DFT results

coesite (silica) was studied in GW (G₀W₀@r²SCAN), where its calculated bandgap equals 8.97 eV. In experiments on SiO2 (amorphous, fused silica), the band gap is 9.0 eV (298 K).